Computed values

monolayer of WSe2, recoil ejection of Se from the surface, kick 50° from the outward normal at a random open azimuth to the Se atom, which has 3 Se-W bonds to the surface and is outermost, 1.51 nm² cell at 0 K, one trajectory after a recoil of 7.022 eV | r2SCAN molecular dynamics | largest force drawing Se back toward the surface 2.75 eV/Å | outward normal displacement of Se at peak force 0.48 Å | θ_exit (from the surface normal, as the Se comes clear) 27 degrees | lateral kinetic energy of the Se atom as it clears the surface 0.08 eV | slab KE as Se clears the surface 0.83 eV | max. displacement in the slab as the Se gets clear 0.31 Å